Simulation summary

## bare (0001) surface of α-quartz SiO2, capped by siloxane (Si–O–Si) bridges, etch step (*O)2SiF2 + HF(g) → (*O)SiF3 + *OH (HF breaking the Si-O back bond; once the site has reacted with 2 HF), simulation box with 1.44 nm² in-plane area
transition-state theory on HSE06-D3(BJ)//r2SCAN+rVV10 results
remark: r2SCAN+rVV10 missed its lab check on barriers
log10 of the rate of passage through the TS in s⁻¹ per free site from the gas-phase reactant at 1 Torr and 25 °C: -9.6
log10 of the rate of passage through the TS in s⁻¹ per free site from the gas-phase reactant at 1 Torr and 250 °C: -4.8
log10 of the rate of passage through the TS in s⁻¹ per free site from the gas-phase reactant at 1 Torr and 600 °C: -2.1
log10 of the forward rate constant (s⁻¹) at 25 °C, starting from the adsorbed reactant: -3.6
log10 of the forward rate constant (s⁻¹) at 250 °C, starting from the adsorbed reactant: 2.5

## H-terminated Si(110) (one H per surface Si atom), etch step H2O2(g) → H2O (near the surface, with no covalent bond to it) + O (on the site's own Si and its neighbour Si), with the surface's Si-Si (the named bond) parted (the first reaction of H2O2 near the Si-Si chain bond of (*Si)(*SiH)2Si(OH)), simulation box with 1.25 nm² in-plane area
transition-state theory on RPBE//r2SCAN+rVV10 results
remark: r2SCAN+rVV10 missed its lab check on barriers; a structure isn't fully relaxed; another bond may react more easily
log10 of the rate of passage through the TS in s⁻¹ per free site from the gas-phase reactant at 1 Torr and 25 °C: -11.4
log10 of the rate of passage through the TS in s⁻¹ per free site from the gas-phase reactant at 1 Torr and 250 °C: -5.4
log10 of the rate of passage through the TS in s⁻¹ per free site from the gas-phase reactant at 1 Torr and 600 °C: -2.0